{"formula": "Ba2MnPd3Sb4", "sg": "P-4m2", "xc": "r2SCAN+rVV10", "⟨q_Bader⟩(Ba) [e]": 1.28, "⟨q_Bader⟩(Mn) [e]": 0.64, "⟨q_Bader⟩(Pd) [e]": -0.65, "⟨q_Bader⟩(Sb) [e]": -0.31}
{"formula": "Ba2NbF8", "sg": "Cm", "xc": "r2SCAN", "⟨q_Bader⟩(Ba) [e]": 1.74, "⟨q_Bader⟩(Nb) [e]": 2.73, "⟨q_Bader⟩(F) [e]": -0.78}
{"formula": "TaCoSi", "sg": "Pnma", "xc": "r2SCAN", "⟨q_Bader⟩(Ta) [e]": 1.26, "⟨q_Bader⟩(Co) [e]": -0.67, "⟨q_Bader⟩(Si) [e]": -0.59}
{"formula": "Er3Fe2Ge3", "sg": "Cmcm", "xc": "r2SCAN", "⟨q_Bader⟩(Er) [e]": 1.49, "⟨q_Bader⟩(Fe) [e]": -0.24, "⟨q_Bader⟩(Ge) [e]": -1.33}
{"formula": "Ca2RuSn3", "sg": "P63/mmc", "xc": "r2SCAN", "⟨q_Bader⟩(Ca) [e]": 1.34, "⟨q_Bader⟩(Ru) [e]": -0.88, "⟨q_Bader⟩(Sn) [e]": -0.60}
{"formula": "ScZr2Ga6", "sg": "P6/mmm", "xc": "r2SCAN", "⟨q_Bader⟩(Sc) [e]": 1.50, "⟨q_Bader⟩(Zr) [e]": 1.42, "⟨q_Bader⟩(Ga) [e]": -0.72}
{"formula": "La2GaSi2", "sg": "C2/m", "xc": "r2SCAN", "⟨q_Bader⟩(La) [e]": 1.37, "⟨q_Bader⟩(Ga) [e]": -0.55, "⟨q_Bader⟩(Si) [e]": -1.10}
{"formula": "Y2FeCo", "sg": "R3m", "xc": "r2SCAN+rVV10", "⟨q_Bader⟩(Y) [e]": 1.11, "⟨q_Bader⟩(Fe) [e]": -0.90, "⟨q_Bader⟩(Co) [e]": -1.31}
{"formula": "Ba2BiCu3O6", "sg": "P4/mmm", "xc": "r2SCAN+U", "⟨q_Bader⟩(Ba) [e]": 1.54, "⟨q_Bader⟩(Bi) [e]": 1.93, "⟨q_Bader⟩(Cu) [e]": 0.87, "⟨q_Bader⟩(O) [e]": -1.27}
{"formula": "Zr7Zn", "sg": "Fm-3m", "xc": "r2SCAN", "⟨q_Bader⟩(Zr) [e]": 0.15, "⟨q_Bader⟩(Zn) [e]": -1.04}
{"formula": "Nb4NiGe", "sg": "P4/mcc", "xc": "r2SCAN", "⟨q_Bader⟩(Nb) [e]": 0.61, "⟨q_Bader⟩(Ni) [e]": -1.28, "⟨q_Bader⟩(Ge) [e]": -1.16}
{"formula": "CaTcO4Br", "sg": "C2/m", "xc": "r2SCAN", "⟨q_Bader⟩(Ca) [e]": 1.65, "⟨q_Bader⟩(Tc) [e]": 2.65, "⟨q_Bader⟩(O) [e]": -0.89, "⟨q_Bader⟩(Br) [e]": -0.76}
{"formula": "Ca2Pt3Ga", "sg": "R-3m", "xc": "r2SCAN", "⟨q_Bader⟩(Ca) [e]": 1.38, "⟨q_Bader⟩(Pt) [e]": -1.05, "⟨q_Bader⟩(Ga) [e]": 0.39}
{"formula": "tetraphosphorus hexasulfide", "sg": "P21/m", "xc": "r2SCAN+rVV10", "⟨q_Bader⟩(P) [e]": 1.01, "⟨q_Bader⟩(S) [e]": -0.68}
{"formula": "LaMg4Ag5", "sg": "P4/mmm", "xc": "r2SCAN", "⟨q_Bader⟩(La) [e]": 1.06, "⟨q_Bader⟩(Mg) [e]": 1.54, "⟨q_Bader⟩(Ag) [e]": -1.45}
{"formula": "La3NiAlS7", "sg": "P63", "xc": "r2SCAN", "⟨q_Bader⟩(La) [e]": 1.96, "⟨q_Bader⟩(Ni) [e]": 0.83, "⟨q_Bader⟩(Al) [e]": 2.35, "⟨q_Bader⟩(S) [e]": -1.30}
{"formula": "NiGa2Se4", "sg": "P-3m1", "xc": "r2SCAN+rVV10", "⟨q_Bader⟩(Ni) [e]": 0.71, "⟨q_Bader⟩(Ga) [e]": 1.04, "⟨q_Bader⟩(Se) [e]": -0.70}
{"formula": "Fr2TlYbF6", "sg": "Fm-3m", "xc": "r2SCAN", "⟨q_Bader⟩(Fr) [e]": 0.93, "⟨q_Bader⟩(Tl) [e]": 0.88, "⟨q_Bader⟩(Yb) [e]": 2.29, "⟨q_Bader⟩(F) [e]": -0.84}
{"formula": "Zr2SiAsS2", "sg": "P-4m2", "xc": "r2SCAN", "⟨q_Bader⟩(Zr) [e]": 1.84, "⟨q_Bader⟩(Si) [e]": -0.28, "⟨q_Bader⟩(As) [e]": -0.95, "⟨q_Bader⟩(S) [e]": -1.22}
{"formula": "Pt5Zn6", "sg": "Immm", "xc": "r2SCAN", "⟨q_Bader⟩(Pt) [e]": -0.76, "⟨q_Bader⟩(Zn) [e]": 0.63}
{"formula": "CsMnSn3O8", "sg": "P1", "xc": "r2SCAN+U", "⟨q_Bader⟩(Cs) [e]": 0.87, "⟨q_Bader⟩(Mn) [e]": 1.85, "⟨q_Bader⟩(Sn) [e]": 2.55, "⟨q_Bader⟩(O) [e]": -1.30}
{"formula": "La2Ni3AgSi4", "sg": "P-4m2", "xc": "r2SCAN", "⟨q_Bader⟩(La) [e]": 1.52, "⟨q_Bader⟩(Ni) [e]": -0.61, "⟨q_Bader⟩(Ag) [e]": -0.53, "⟨q_Bader⟩(Si) [e]": -0.17}
{"formula": "Fe7O2F14", "sg": "P-1", "xc": "r2SCAN+U", "⟨q_Bader⟩(Fe) [e]": 1.87, "⟨q_Bader⟩(O) [e]": -1.21, "⟨q_Bader⟩(F) [e]": -0.76}
{"formula": "Ta5Cr4Fe", "sg": "P4/mmm", "xc": "r2SCAN", "⟨q_Bader⟩(Ta) [e]": 0.41, "⟨q_Bader⟩(Cr) [e]": -0.30, "⟨q_Bader⟩(Fe) [e]": -0.88}
{"formula": "Mg2Cu3P", "sg": "P63/mmc", "xc": "r2SCAN", "⟨q_Bader⟩(Mg) [e]": 1.60, "⟨q_Bader⟩(Cu) [e]": -0.62, "⟨q_Bader⟩(P) [e]": -1.33}
{"formula": "Ni15GaGe4", "sg": "P4/mmm", "xc": "r2SCAN", "⟨q_Bader⟩(Ni) [e]": -0.09, "⟨q_Bader⟩(Ga) [e]": 0.46, "⟨q_Bader⟩(Ge) [e]": 0.22}
{"formula": "Mg2AuIn8", "sg": "P4/mmm", "xc": "r2SCAN", "⟨q_Bader⟩(Mg) [e]": 1.42, "⟨q_Bader⟩(Au) [e]": -0.99, "⟨q_Bader⟩(In) [e]": -0.23}
{"formula": "NdZn2", "sg": "Imma", "xc": "r2SCAN", "⟨q_Bader⟩(Nd) [e]": 1.35, "⟨q_Bader⟩(Zn) [e]": -0.68}
{"formula": "Fe3Co2Pt3", "sg": "Immm", "xc": "r2SCAN", "⟨q_Bader⟩(Fe) [e]": 0.70, "⟨q_Bader⟩(Co) [e]": 0.21, "⟨q_Bader⟩(Pt) [e]": -0.84}
{"formula": "Ca2MnRh2", "sg": "Immm", "xc": "r2SCAN", "⟨q_Bader⟩(Ca) [e]": 1.32, "⟨q_Bader⟩(Mn) [e]": 0.29, "⟨q_Bader⟩(Rh) [e]": -1.46}
{"formula": "TiFe2Rh", "sg": "F-43m", "xc": "r2SCAN", "⟨q_Bader⟩(Ti) [e]": 1.41, "⟨q_Bader⟩(Fe) [e]": -0.05, "⟨q_Bader⟩(Rh) [e]": -1.31}
{"formula": "ZrCu2Zn10", "sg": "Fmmm", "xc": "r2SCAN", "⟨q_Bader⟩(Zr) [e]": 1.49, "⟨q_Bader⟩(Cu) [e]": -0.29, "⟨q_Bader⟩(Zn) [e]": -0.09}